DFT results

Calculations on a regular Si-Si bond near the interface of SiO2 on Si(001) under 1.5% biaxial tension (1.5 Å into the Si from interface 1, at a site bonded to 1 O + 3 Si, Fermi level at the VBM of Si) with HISS (remark: one site in one model; not checked against measurements) yield an energy to form charge state +2 from the neutral as-built site of 1.64 eV and an energy to form charge state 0 from the neutral as-built site of 0.00 eV.

With HSE, we obtain for a regular Si atom (as a self-trapping site) near the interface of monoclinic HfO2(001) on amorphous SiO2 (0.6 Å into the amorphous SiO2 from interface 1, at a site bonded to 4 O, Fermi level at the VBM of monoclinic HfO2) (remark: one site in one model; includes a wider rearrangement of the stack; not checked against measurements) an energy to form charge state -2 from the neutral as-built site of 10.43 eV.